Relaxed structures from a DFT study of a neutral S atom on As's site in clean GaAs(111)B-2×2

They can include metastable forms and reference structures, such as a clean host or a free molecule. Learned potentials proposed many of the starting structures, and made any amorphous part.

A slab (As71Ga60H18S, net moment 1 μB), relaxed in r2SCAN+rVV10 with the first 45 atoms held:
150
Lattice="13.834 0 0 6.917 11.9806 0 0 0 32.5" pbc="T T F"
H 12.394 0.087 6
H 0.795 1.204 6
H 7.562 2.704 6
H 5.477 4.08 6
H 7.712 5.197 6
H 14.479 6.697 6
H 12.394 8.073 6
H 14.628 9.191 6
H 7.562 10.691 6
As 0 0 6.51
As 6.917 3.994 6.51
As 13.834 7.987 6.51
H 6.917 0 7.4
H 3.458 1.997 7.4
H 10.375 1.997 7.4
H 13.834 3.994 7.4
H 3.459 5.99 7.4
H 10.376 5.99 7.4
H 6.917 7.987 7.4
H 10.376 9.984 7.4
H 17.293 9.984 7.4
Ga 0 0 8.97
Ga 6.917 0 8.97
Ga 3.458 1.997 8.97
Ga 10.375 1.997 8.97
Ga 6.917 3.994 8.97
Ga 13.834 3.994 8.97
Ga 3.459 5.99 8.97
Ga 10.376 5.99 8.97
Ga 6.917 7.987 8.97
Ga 13.834 7.987 8.97
Ga 10.376 9.984 8.97
Ga 17.293 9.984 8.97
As 2.306 0 9.785
As 9.223 0 9.785
As 5.764 1.997 9.785
As 12.681 1.997 9.785
As 2.306 3.994 9.785
As 9.223 3.994 9.785
As 5.764 5.99 9.785
As 12.681 5.99 9.785
As 9.223 7.987 9.785
As 16.14 7.987 9.785
As 5.764 9.984 9.785
As 12.681 9.984 9.785
Ga 2.281 0.002 12.241
Ga 9.213 0 12.205
Ga 5.782 2.013 12.229
Ga 12.699 1.984 12.231
Ga 9.198 3.993 12.242
Ga 16.134 3.995 12.205
Ga 5.783 5.975 12.23
Ga 12.697 6.005 12.229
Ga 9.214 7.985 12.204
Ga 16.114 7.988 12.241
Ga 5.779 10.003 12.23
Ga 12.696 9.967 12.231
As 4.616 0.001 13.012
As 11.518 0.005 13.017
As 4.607 3.994 13.017
As 11.532 3.994 13.017
As 4.616 7.987 13.009
As 11.518 7.984 13.017
As 8.073 1.987 13.069
As 14.992 2.008 13.068
As 8.074 5.998 13.071
As 14.989 5.981 13.064
As 8.073 9.974 13.062
As 14.988 9.993 13.068
Ga 11.524 0.009 15.44
Ga 4.62 3.995 15.44
Ga 11.524 7.981 15.44
Ga 4.622 0.003 15.476
Ga 8.065 1.991 15.518
Ga 14.988 2.008 15.517
Ga 11.537 3.995 15.483
Ga 8.068 5.995 15.521
Ga 14.98 5.984 15.511
Ga 4.622 7.987 15.473
Ga 8.066 9.975 15.507
Ga 14.978 9.989 15.517
As 13.811 0 16.276
As 3.48 2.017 16.283
As 10.385 1.99 16.292
As 6.899 3.992 16.306
As 3.472 5.974 16.268
As 10.389 6.001 16.296
As 13.804 7.983 16.292
As 10.392 9.97 16.268
As 17.308 9.999 16.266
As 6.91 0.001 16.361
As 13.83 3.996 16.361
As 6.912 7.987 16.355
Ga 3.5 2.049 18.726
Ga 10.394 1.973 18.739
Ga 3.486 5.945 18.707
Ga 10.397 6.026 18.744
Ga 13.767 7.981 18.733
Ga 10.409 9.942 18.706
Ga 17.327 10.023 18.703
Ga 20.698 11.974 18.71
Ga 6.911 0 18.83
Ga 6.874 3.997 18.751
Ga 13.833 3.997 18.831
Ga 6.917 7.984 18.824
As 2.31 0.004 19.308
As 16.135 7.986 19.308
As 9.219 4.001 19.42
As 12.68 1.98 19.617
As 2.321 3.997 19.635
As 5.749 5.984 19.631
As 9.238 7.998 19.62
As 12.672 9.974 19.645
As 19.594 9.991 19.632
As 16.157 11.973 19.606
As 5.769 2.008 19.666
As 12.67 5.992 19.666
Ga 2.305 0.014 21.673
Ga 16.13 7.996 21.673
Ga 9.178 4.073 21.821
Ga 12.594 1.831 22.084
Ga 2.498 4.001 22.122
Ga 5.674 5.855 22.119
Ga 9.385 7.997 22.111
Ga 12.579 9.821 22.129
Ga 19.507 10.142 22.113
Ga 16.328 11.972 22.076
Ga 5.67 2.155 22.159
Ga 12.591 6.151 22.16
As 4.516 0 22.696
As 1.195 1.933 22.675
As 8.131 2.043 22.701
As 11.457 3.965 22.706
As 8.056 6.017 22.729
As 15.036 6.073 22.693
As 18.344 7.999 22.676
As 15.022 9.916 22.675
As 8.112 10.078 22.673
As 11.525 0.002 23.266
As 4.615 4.014 23.297
As 11.506 7.993 23.297
As 3.719 0.004 25.008
As 1.572 1.253 24.993
As 15.43 6.765 25.006
As 17.575 8.013 24.996
As 15.421 9.249 24.993
As 8.482 10.75 24.993
As 8.752 2.333 25.07
As 10.892 3.571 25.074
S 8.883 4.573 25.364

A slab (As71Ga60H18S, net moment 1 μB), relaxed in r2SCAN+rVV10 with the first 45 atoms held:
150
Lattice="13.834 0 0 6.917 11.9806 0 0 0 32.5" pbc="T T F"
H 12.394 0.087 6
H 0.795 1.204 6
H 7.562 2.704 6
H 5.477 4.08 6
H 7.712 5.197 6
H 14.479 6.697 6
H 12.394 8.073 6
H 14.628 9.191 6
H 7.562 10.691 6
As 0 0 6.51
As 6.917 3.994 6.51
As 13.834 7.987 6.51
H 6.917 0 7.4
H 3.458 1.997 7.4
H 10.375 1.997 7.4
H 13.834 3.994 7.4
H 3.459 5.99 7.4
H 10.376 5.99 7.4
H 6.917 7.987 7.4
H 10.376 9.984 7.4
H 17.293 9.984 7.4
Ga 0 0 8.97
Ga 6.917 0 8.97
Ga 3.458 1.997 8.97
Ga 10.375 1.997 8.97
Ga 6.917 3.994 8.97
Ga 13.834 3.994 8.97
Ga 3.459 5.99 8.97
Ga 10.376 5.99 8.97
Ga 6.917 7.987 8.97
Ga 13.834 7.987 8.97
Ga 10.376 9.984 8.97
Ga 17.293 9.984 8.97
As 2.306 0 9.785
As 9.223 0 9.785
As 5.764 1.997 9.785
As 12.681 1.997 9.785
As 2.306 3.994 9.785
As 9.223 3.994 9.785
As 5.764 5.99 9.785
As 12.681 5.99 9.785
As 9.223 7.987 9.785
As 16.14 7.987 9.785
As 5.764 9.984 9.785
As 12.681 9.984 9.785
Ga 2.282 0.003 12.24
Ga 9.213 -0.001 12.205
Ga 5.783 2.013 12.23
Ga 12.7 1.983 12.231
Ga 9.199 3.992 12.242
Ga 16.135 3.995 12.205
Ga 5.783 5.975 12.23
Ga 12.697 6.005 12.23
Ga 9.215 7.985 12.204
Ga 16.112 7.988 12.24
Ga 5.778 10.005 12.232
Ga 12.696 9.967 12.231
As 4.616 0.001 13.013
As 11.517 0.007 13.022
As 4.607 3.994 13.018
As 11.533 3.992 13.017
As 4.614 7.987 13.006
As 11.519 7.984 13.018
As 1.159 2.009 13.069
As 8.074 1.986 13.069
As 8.075 5.997 13.068
As 14.989 5.981 13.065
As 8.073 9.976 13.058
As 14.987 9.993 13.069
Ga 11.521 0.014 15.447
Ga 4.619 3.994 15.442
Ga 11.526 7.981 15.442
Ga 4.622 0.003 15.477
Ga 8.067 1.987 15.517
Ga 14.989 2.009 15.518
Ga 11.54 3.992 15.483
Ga 8.07 5.992 15.516
Ga 14.981 5.984 15.512
Ga 4.617 7.988 15.467
Ga 8.067 9.98 15.502
Ga 14.976 9.988 15.518
As 13.811 0.002 16.276
As 3.481 2.015 16.287
As 10.382 1.996 16.306
As 6.902 3.988 16.301
As 3.472 5.974 16.27
As 10.391 5.997 16.292
As 6.911 7.989 16.334
As 13.805 7.982 16.297
As 10.392 9.969 16.27
As 17.306 10.001 16.266
As 13.832 3.996 16.363
As 13.826 11.979 16.363
Ga 3.503 2.047 18.732
Ga 6.878 3.986 18.742
Ga 3.48 5.945 18.709
Ga 10.405 6.017 18.736
Ga 13.767 7.978 18.739
Ga 10.412 9.947 18.708
Ga 17.324 10.027 18.702
Ga 20.697 11.979 18.709
Ga 10.39 1.981 18.756
Ga 13.836 3.996 18.834
Ga 6.911 7.993 18.794
Ga 13.827 11.978 18.834
As 2.308 0.004 19.314
As 16.136 7.987 19.314
As 9.212 4.014 19.447
As 12.68 1.983 19.623
As 2.325 3.995 19.643
As 5.758 5.986 19.595
As 9.231 7.991 19.584
As 19.593 9.993 19.62
As 16.154 11.975 19.611
As 5.771 2.004 19.673
As 12.672 5.988 19.673
As 12.671 9.97 19.653
Ga 16.148 7.988 21.68
Ga 9.22 11.976 21.68
Ga 9.17 4.088 21.85
Ga 9.35 7.947 22.046
Ga 9.399 0.017 22.082
Ga 12.579 1.854 22.091
Ga 2.525 4.006 22.133
Ga 5.737 5.86 22.054
Ga 12.562 9.8 22.14
Ga 19.498 10.158 22.099
Ga 5.682 2.146 22.169
Ga 12.592 6.136 22.169
As 1.201 1.928 22.683
S 8.064 6.005 22.672
As 15.044 6.07 22.702
As 18.383 7.991 22.666
As 15.024 9.909 22.682
As 8.099 10.041 22.662
As 11.432 11.972 22.705
As 8.122 2.067 22.752
As 11.441 3.985 22.757
As 11.522 0.007 23.266
As 4.674 4.045 23.284
As 11.45 7.957 23.284
As 1.557 1.215 25
As 15.458 6.759 25.014
As 17.61 7.997 24.989
As 15.461 9.244 24.999
As 8.479 10.711 24.987
As 10.627 11.957 25.016
As 8.793 2.259 25.13
As 10.933 3.501 25.134
As 8.844 4.634 25.562

A slab (As71Ga60H18S), relaxed in r2SCAN+rVV10 with the first 45 atoms held:
150
Lattice="13.834 0 0 6.917 11.9806 0 0 0 32.5" pbc="T T F"
H 12.394 0.087 6
H 0.795 1.204 6
H 7.562 2.704 6
H 5.477 4.08 6
H 7.712 5.197 6
H 14.479 6.697 6
H 12.394 8.073 6
H 14.628 9.191 6
H 7.562 10.691 6
As 0 0 6.51
As 6.917 3.994 6.51
As 13.834 7.987 6.51
H 6.917 0 7.4
H 3.458 1.997 7.4
H 10.375 1.997 7.4
H 13.834 3.994 7.4
H 3.459 5.99 7.4
H 10.376 5.99 7.4
H 6.917 7.987 7.4
H 10.376 9.984 7.4
H 17.293 9.984 7.4
Ga 0 0 8.97
Ga 6.917 0 8.97
Ga 3.458 1.997 8.97
Ga 10.375 1.997 8.97
Ga 6.917 3.994 8.97
Ga 13.834 3.994 8.97
Ga 3.459 5.99 8.97
Ga 10.376 5.99 8.97
Ga 6.917 7.987 8.97
Ga 13.834 7.987 8.97
Ga 10.376 9.984 8.97
Ga 17.293 9.984 8.97
As 2.306 0 9.785
As 9.223 0 9.785
As 5.764 1.997 9.785
As 12.681 1.997 9.785
As 2.306 3.994 9.785
As 9.223 3.994 9.785
As 5.764 5.99 9.785
As 12.681 5.99 9.785
As 9.223 7.987 9.785
As 16.14 7.987 9.785
As 5.764 9.984 9.785
As 12.681 9.984 9.785
Ga 2.28 0.001 12.242
Ga 9.215 0 12.205
Ga 5.779 2.013 12.23
Ga 12.694 1.982 12.23
Ga 9.197 3.995 12.242
Ga 16.13 3.995 12.205
Ga 5.78 5.977 12.23
Ga 12.694 6.007 12.23
Ga 9.216 7.99 12.205
Ga 16.114 7.988 12.242
Ga 5.78 10.002 12.23
Ga 12.697 9.967 12.23
As 4.616 -0.001 13.013
As 11.519 0.001 13.023
As 4.603 3.995 13.017
As 11.531 3.994 13.016
As 4.616 7.99 13.013
As 11.519 7.988 13.023
As 8.072 1.986 13.067
As 14.986 2.008 13.067
As 8.072 6.003 13.067
As 14.986 5.981 13.067
As 8.071 9.975 13.069
As 14.988 9.994 13.069
Ga 11.526 0.002 15.448
Ga 4.61 3.995 15.44
Ga 11.526 7.988 15.448
Ga 8.068 1.988 15.514
Ga 14.975 2.005 15.514
Ga 11.532 3.996 15.481
Ga 8.068 6.004 15.514
Ga 14.976 5.987 15.514
Ga 4.619 7.995 15.477
Ga 8.066 9.981 15.517
Ga 14.982 9.992 15.518
Ga 11.536 11.977 15.477
As 13.809 0.001 16.301
As 3.469 2.009 16.271
As 10.389 1.985 16.291
As 6.897 3.996 16.282
As 3.469 5.982 16.271
As 10.388 6.006 16.291
As 13.809 7.99 16.301
As 10.388 9.971 16.29
As 17.304 10 16.291
As 6.91 0.001 16.364
As 13.824 3.996 16.364
As 6.91 7.992 16.364
Ga 13.774 0.005 18.743
Ga 3.474 2.03 18.708
Ga 10.401 1.958 18.736
Ga 6.878 3.999 18.717
Ga 3.474 5.967 18.708
Ga 10.4 6.04 18.736
Ga 13.774 7.992 18.743
Ga 10.4 9.944 18.735
Ga 17.317 10.035 18.735
Ga 13.81 3.998 18.833
Ga 6.92 8.006 18.832
Ga 13.836 11.97 18.832
As 2.3 0.002 19.365
As 9.223 3.999 19.37
As 16.134 7.996 19.364
As 5.752 2.014 19.611
As 2.317 3.999 19.602
As 5.752 5.983 19.612
As 9.232 0.007 19.655
As 12.67 1.99 19.665
As 12.671 6.006 19.664
As 9.232 7.991 19.655
As 12.669 9.979 19.665
As 19.586 9.998 19.663
Ga 2.302 0.003 21.737
Ga 9.217 3.995 21.743
Ga 16.136 7.987 21.735
Ga 9.384 0.001 22.143
Ga 5.714 2.085 22.073
Ga 2.389 3.999 22.067
Ga 5.716 5.917 22.074
Ga 12.583 6.143 22.15
Ga 9.384 7.996 22.144
Ga 12.597 9.839 22.15
Ga 19.513 10.145 22.149
Ga 12.586 1.86 22.151
As 15.029 9.909 22.746
As 4.515 0.019 22.764
As 1.206 1.926 22.76
As 8.099 2.086 22.773
As 11.435 4 22.759
As 8.102 5.908 22.766
As 15.037 6.069 22.767
As 18.349 7.981 22.764
As 8.109 10.066 22.756
S 4.603 4.001 22.9
As 11.518 0.009 23.308
As 11.519 7.995 23.308
As 3.734 0.019 25.111
As 1.595 1.255 25.111
As 8.495 2.77 25.125
As 10.632 4.002 25.106
As 8.496 5.235 25.122
As 15.428 6.756 25.113
As 17.568 7.989 25.109
As 15.43 9.223 25.092
As 8.511 10.768 25.099

A slab (As71Ga60H18S), relaxed in r2SCAN+rVV10 with the first 45 atoms held:
150
Lattice="13.834 0 0 6.917 11.9806 0 0 0 32.5" pbc="T T F"
H 12.394 0.087 6
H 0.795 1.204 6
H 7.562 2.704 6
H 5.477 4.08 6
H 7.712 5.197 6
H 14.479 6.697 6
H 12.394 8.073 6
H 14.628 9.191 6
H 7.562 10.691 6
As 0 0 6.51
As 6.917 3.994 6.51
As 13.834 7.987 6.51
H 6.917 0 7.4
H 3.458 1.997 7.4
H 10.375 1.997 7.4
H 13.834 3.994 7.4
H 3.459 5.99 7.4
H 10.376 5.99 7.4
H 6.917 7.987 7.4
H 10.376 9.984 7.4
H 17.293 9.984 7.4
Ga 0 0 8.97
Ga 6.917 0 8.97
Ga 3.458 1.997 8.97
Ga 10.375 1.997 8.97
Ga 6.917 3.994 8.97
Ga 13.834 3.994 8.97
Ga 3.459 5.99 8.97
Ga 10.376 5.99 8.97
Ga 6.917 7.987 8.97
Ga 13.834 7.987 8.97
Ga 10.376 9.984 8.97
Ga 17.293 9.984 8.97
As 2.306 0 9.785
As 9.223 0 9.785
As 5.764 1.997 9.785
As 12.681 1.997 9.785
As 2.306 3.994 9.785
As 9.223 3.994 9.785
As 5.764 5.99 9.785
As 12.681 5.99 9.785
As 9.223 7.987 9.785
As 16.14 7.987 9.785
As 5.764 9.984 9.785
As 12.681 9.984 9.785
Ga 2.28 0.001 12.241
Ga 9.213 0 12.204
Ga 5.777 2.012 12.229
Ga 12.696 1.982 12.229
Ga 9.197 3.995 12.242
Ga 16.136 3.995 12.207
Ga 5.777 5.977 12.229
Ga 12.697 6.008 12.229
Ga 9.213 7.99 12.204
Ga 16.114 7.988 12.241
Ga 12.692 9.965 12.231
Ga 19.609 10.005 12.232
As 4.614 -0.001 13.013
As 11.515 0.008 13.027
As 4.609 3.995 13.027
As 11.532 3.994 13.013
As 4.614 7.99 13.013
As 11.515 7.982 13.027
As 8.07 1.987 13.066
As 14.988 2.009 13.066
As 8.07 6.002 13.065
As 14.988 5.981 13.066
As 8.068 9.976 13.066
As 14.985 9.994 13.066
Ga 4.615 0 15.476
Ga 11.522 0.006 15.454
Ga 8.057 1.98 15.511
Ga 14.982 2.007 15.512
Ga 4.611 3.996 15.454
Ga 11.547 3.996 15.475
Ga 8.056 6.012 15.51
Ga 14.983 5.985 15.512
Ga 4.616 7.992 15.476
Ga 11.522 7.986 15.454
Ga 8.062 9.981 15.512
Ga 14.978 9.991 15.512
As 13.808 0.005 16.291
As 3.472 2.011 16.282
As 10.376 2.005 16.291
As 6.914 3.996 16.299
As 3.473 5.98 16.282
As 10.375 5.986 16.289
As 13.808 7.986 16.291
As 10.385 9.971 16.282
As 17.301 10.001 16.281
As 13.832 3.996 16.366
As 6.905 7.995 16.366
As 13.822 11.977 16.366
Ga 13.771 0.007 18.73
Ga 10.41 1.936 18.729
Ga 3.481 2.048 18.724
Ga 6.83 4.001 18.733
Ga 3.484 5.948 18.725
Ga 10.407 6.062 18.727
Ga 13.771 7.993 18.731
Ga 10.399 9.942 18.725
Ga 17.314 10.036 18.723
Ga 13.838 3.999 18.837
Ga 6.902 8.004 18.836
Ga 13.82 11.974 18.836
As 2.298 0.005 19.347
As 16.134 7.993 19.346
S 9.215 3.998 19.362
As 9.22 0.013 19.653
As 5.762 2.009 19.658
As 12.666 2.004 19.662
As 2.319 4 19.654
As 5.762 5.991 19.662
As 12.665 5.995 19.658
As 9.219 7.987 19.653
As 12.664 9.973 19.663
As 19.58 10.007 19.659
Ga 2.299 0.003 21.717
Ga 9.214 3.997 21.697
Ga 16.133 7.99 21.716
Ga 12.592 1.836 22.146
Ga 5.655 2.158 22.143
Ga 2.474 3.999 22.146
Ga 5.656 5.841 22.146
Ga 12.591 6.163 22.143
Ga 9.398 8.004 22.14
Ga 19.502 10.145 22.149
Ga 16.316 11.974 22.139
Ga 12.586 9.836 22.152
As 4.52 0.004 22.721
As 1.19 1.928 22.719
As 8.099 2.062 22.669
As 11.449 3.999 22.666
As 8.1 5.933 22.665
As 15.023 6.067 22.723
As 18.354 7.993 22.721
As 15.023 9.914 22.718
As 8.104 10.062 22.724
As 11.518 0.006 23.311
As 4.602 3.999 23.311
As 11.518 7.992 23.31
As 8.502 2.769 25.008
As 10.642 4.002 25.004
As 8.504 5.236 25.006
As 3.727 0.012 25.055
As 1.582 1.245 25.056
As 15.416 6.761 25.057
As 17.563 7.991 25.054
As 15.423 9.234 25.054
As 8.503 10.753 25.058

A slab (As71Ga60H18S, net moment 1 μB), relaxed in r2SCAN+rVV10 with the first 45 atoms held:
150
Lattice="13.834 0 0 6.917 11.9806 0 0 0 32.5" pbc="T T F"
H 12.394 0.087 6
H 0.795 1.204 6
H 7.562 2.704 6
H 5.477 4.08 6
H 7.712 5.197 6
H 14.479 6.697 6
H 12.394 8.073 6
H 14.628 9.191 6
H 7.562 10.691 6
As 0 0 6.51
As 6.917 3.994 6.51
As 13.834 7.987 6.51
H 6.917 0 7.4
H 3.458 1.997 7.4
H 10.375 1.997 7.4
H 13.834 3.994 7.4
H 3.459 5.99 7.4
H 10.376 5.99 7.4
H 6.917 7.987 7.4
H 10.376 9.984 7.4
H 17.293 9.984 7.4
Ga 0 0 8.97
Ga 6.917 0 8.97
Ga 3.458 1.997 8.97
Ga 10.375 1.997 8.97
Ga 6.917 3.994 8.97
Ga 13.834 3.994 8.97
Ga 3.459 5.99 8.97
Ga 10.376 5.99 8.97
Ga 6.917 7.987 8.97
Ga 13.834 7.987 8.97
Ga 10.376 9.984 8.97
Ga 17.293 9.984 8.97
As 2.306 0 9.785
As 9.223 0 9.785
As 5.764 1.997 9.785
As 12.681 1.997 9.785
As 2.306 3.994 9.785
As 9.223 3.994 9.785
As 5.764 5.99 9.785
As 12.681 5.99 9.785
As 9.223 7.987 9.785
As 16.14 7.987 9.785
As 5.764 9.984 9.785
As 12.681 9.984 9.785
Ga 2.281 0 12.24
Ga 9.214 0 12.204
Ga 5.78 2.012 12.229
Ga 12.699 1.982 12.229
Ga 2.305 3.994 12.207
Ga 9.198 3.994 12.241
Ga 5.78 5.977 12.229
Ga 12.699 6.006 12.229
Ga 9.214 7.988 12.204
Ga 16.115 7.988 12.24
Ga 5.777 10.006 12.233
Ga 12.694 9.963 12.233
As 11.515 0.009 13.025
As 4.613 3.994 13.026
As 11.532 3.994 13.014
As 4.615 7.989 13.011
As 11.515 7.979 13.026
As 11.532 11.979 13.011
As 8.073 1.987 13.066
As 14.991 2.008 13.063
As 8.073 6 13.066
As 14.991 5.98 13.063
As 8.071 9.975 13.063
As 14.988 9.993 13.063
Ga 11.524 0.009 15.453
Ga 8.06 1.98 15.512
Ga 14.985 2.005 15.509
Ga 4.62 3.994 15.453
Ga 11.549 3.994 15.477
Ga 8.06 6.008 15.512
Ga 14.985 5.983 15.51
Ga 4.619 7.99 15.474
Ga 11.524 7.98 15.453
Ga 8.063 9.979 15.51
Ga 14.98 9.99 15.509
Ga 11.536 11.978 15.475
As 13.81 0.003 16.284
As 3.476 2.012 16.275
As 10.377 2.005 16.296
As 6.921 3.994 16.306
As 3.476 5.976 16.275
As 10.377 5.982 16.296
As 13.81 7.984 16.284
As 10.388 9.967 16.275
As 17.305 10.002 16.274
As 13.835 3.994 16.359
As 6.908 7.992 16.359
As 13.825 11.975 16.359
Ga 13.768 0.006 18.722
Ga 10.41 1.944 18.736
Ga 3.497 2.048 18.715
Ga 6.849 3.994 18.742
Ga 3.498 5.941 18.716
Ga 10.411 6.045 18.736
Ga 13.769 7.983 18.722
Ga 10.405 9.929 18.715
Ga 17.322 10.04 18.715
Ga 13.837 3.994 18.828
Ga 6.911 7.993 18.828
Ga 13.828 11.976 18.829
As 2.305 0.001 19.316
As 16.139 7.988 19.316
S 9.223 3.994 19.39
As 9.226 0.012 19.648
As 2.322 3.994 19.637
As 9.225 7.977 19.648
As 12.673 9.971 19.648
As 19.59 9.998 19.647
As 5.772 2.004 19.658
As 12.67 2.001 19.658
As 5.772 5.984 19.659
As 12.671 5.987 19.658
Ga 2.306 0.001 21.685
Ga 16.139 7.989 21.685
Ga 9.22 3.995 21.781
Ga 9.391 0.027 22.143
Ga 2.495 3.995 22.132
Ga 9.39 7.962 22.143
Ga 12.585 9.82 22.139
Ga 19.503 10.149 22.139
Ga 12.573 1.864 22.151
Ga 5.702 2.156 22.151
Ga 5.702 5.832 22.151
Ga 12.574 6.124 22.15
As 4.526 0.003 22.686
As 1.193 1.924 22.683
As 8.108 2.062 22.74
As 11.451 3.994 22.739
As 8.107 5.927 22.741
As 15.027 6.065 22.682
As 18.36 7.985 22.685
As 15.03 9.913 22.682
As 8.114 10.056 22.682
As 11.523 0.005 23.297
As 4.615 3.994 23.297
As 11.523 7.982 23.297
As 3.738 0.003 25.003
As 1.586 1.242 25.001
As 15.42 6.747 25
As 17.572 7.987 25.002
As 15.423 9.232 25
As 8.505 10.739 25
As 8.526 2.78 25.188
As 10.633 3.991 25.184
As 8.529 5.208 25.189

A slab (As71Ga60H18S), relaxed in r2SCAN+rVV10 with the first 45 atoms held:
150
Lattice="13.834 0 0 6.917 11.9806 0 0 0 32.5" pbc="T T F"
H 12.394 0.087 6
H 0.795 1.204 6
H 7.562 2.704 6
H 5.477 4.08 6
H 7.712 5.197 6
H 14.479 6.697 6
H 12.394 8.073 6
H 14.628 9.191 6
H 7.562 10.691 6
As 0 0 6.51
As 6.917 3.994 6.51
As 13.834 7.987 6.51
H 6.917 0 7.4
H 3.458 1.997 7.4
H 10.375 1.997 7.4
H 13.834 3.994 7.4
H 3.459 5.99 7.4
H 10.376 5.99 7.4
H 6.917 7.987 7.4
H 10.376 9.984 7.4
H 17.293 9.984 7.4
Ga 0 0 8.97
Ga 6.917 0 8.97
Ga 3.458 1.997 8.97
Ga 10.375 1.997 8.97
Ga 6.917 3.994 8.97
Ga 13.834 3.994 8.97
Ga 3.459 5.99 8.97
Ga 10.376 5.99 8.97
Ga 6.917 7.987 8.97
Ga 13.834 7.987 8.97
Ga 10.376 9.984 8.97
Ga 17.293 9.984 8.97
As 2.306 0 9.785
As 9.223 0 9.785
As 5.764 1.997 9.785
As 12.681 1.997 9.785
As 2.306 3.994 9.785
As 9.223 3.994 9.785
As 5.764 5.99 9.785
As 12.681 5.99 9.785
As 9.223 7.987 9.785
As 16.14 7.987 9.785
As 5.764 9.984 9.785
As 12.681 9.984 9.785
Ga 9.213 0.003 12.205
Ga 5.78 2.011 12.229
Ga 12.696 1.983 12.23
Ga 9.2 3.993 12.242
Ga 16.129 3.993 12.204
Ga 5.78 5.977 12.229
Ga 12.699 6.006 12.231
Ga 9.217 7.989 12.204
Ga 16.112 7.989 12.242
Ga 5.78 10.004 12.23
Ga 12.697 9.969 12.23
Ga 9.196 11.979 12.244
As 4.615 0 13.016
As 11.518 0.003 13.018
As 4.602 3.994 13.011
As 11.533 3.995 13.017
As 4.615 7.989 13.011
As 11.522 7.987 13.019
As 8.07 1.99 13.072
As 14.988 2.006 13.069
As 8.073 6.002 13.064
As 14.991 5.98 13.072
As 8.069 9.97 13.073
As 14.988 9.997 13.069
Ga 11.525 0.007 15.441
Ga 4.605 3.987 15.43
Ga 11.532 7.989 15.442
Ga 4.62 -0.001 15.482
Ga 8.067 1.989 15.522
Ga 14.979 2.005 15.517
Ga 11.539 3.996 15.483
Ga 8.076 6.001 15.509
Ga 14.979 5.985 15.523
Ga 18.447 8 15.472
Ga 8.066 9.98 15.524
Ga 14.98 9.997 15.518
As 13.806 0 16.294
As 3.471 2.012 16.281
As 10.388 1.989 16.29
As 6.887 4.006 16.283
As 3.486 5.978 16.274
As 10.393 6.008 16.286
As 13.815 7.991 16.298
As 10.39 9.967 16.285
As 17.305 10.006 16.284
As 6.909 0.005 16.372
As 13.83 3.995 16.372
As 6.902 7.976 16.364
Ga 3.481 2.041 18.722
Ga 10.394 1.968 18.736
Ga 6.866 3.989 18.716
Ga 3.475 5.952 18.71
Ga 10.411 6.04 18.728
Ga 13.789 7.99 18.74
Ga 10.397 9.936 18.729
Ga 17.314 10.045 18.726
Ga 20.688 11.976 18.734
Ga 6.915 0.015 18.845
Ga 13.835 4.004 18.845
Ga 6.917 8.003 18.827
As 2.3 0.001 19.336
As 9.208 4.021 19.37
As 16.161 7.997 19.364
S 5.751 5.978 19.604
As 9.235 0.012 19.657
As 5.745 2.033 19.663
As 12.671 1.992 19.662
As 2.338 4 19.655
As 12.675 6.01 19.662
As 9.223 7.974 19.66
As 12.673 9.981 19.661
As 19.575 9.982 19.669
Ga 2.308 0.012 21.705
Ga 9.219 3.997 21.745
Ga 16.139 7.992 21.737
Ga 12.584 1.857 22.15
Ga 2.472 4.01 22.144
Ga 12.598 9.834 22.148
Ga 9.398 0.004 22.151
Ga 5.687 2.157 22.151
Ga 5.695 5.876 22.199
Ga 12.582 6.15 22.153
Ga 9.397 7.998 22.154
Ga 19.511 10.152 22.161
As 4.528 0.01 22.709
As 1.195 1.933 22.705
As 8.111 2.068 22.737
As 11.442 4.001 22.739
As 8.116 5.934 22.73
As 15.02 6.069 22.726
As 18.367 8.003 22.73
As 15.029 9.917 22.73
As 8.116 10.073 22.717
As 11.526 0.011 23.312
As 4.612 4.01 23.277
As 11.525 7.998 23.309
As 3.744 0.025 25.034
As 1.598 1.265 25.032
As 8.514 10.766 25.038
As 8.498 2.757 25.083
As 10.644 3.98 25.087
As 8.514 5.22 25.094
As 15.415 6.744 25.068
As 17.547 7.986 25.081
As 15.406 9.216 25.073
